Calculated properties

Compound & Space group & Case & Functional & Remark & Result \\
\hline
WC-type MoN & P$\bar{6}$m2 & (11$\bar{2}$0) face, film 5.7 angstroms in thickness & PBE+rVV10L & doubtful: it includes the strain energy of another functional's geometry & surface energy 2.3 J/m² \\
InAl$_3$As$_3$Sb & Cm & - & r2SCAN meta-GGA & - & density 4.370 g/cm³; mean distance to the nearest neighbour 2.501 Å; lattice constant a 13.87 Å; lattice constant b 4.174 Å; lattice constant c 7.230 Å; β of the conventional cell 100.0 ° \\
Sb$_6$STe$_8$ & C2/m & 2D sheet, number of layers: 1 & PBE+D3(BJ) & - & mean distance to the nearest neighbour 2.981 Å; height between the outermost atoms 7.365 Å; lattice constant a 4.196 Å; lattice constant b 21.83 Å \\
B$_2$NP & R3m & (11$\bar{2}$0) face, film 7.3 angstroms in thickness & DFT (PBE) & - & mean distance to the nearest neighbour 1.636 Å; distance between the film's outermost nuclei 6.639 Å; shortest distance between two atoms 1.480 Å \\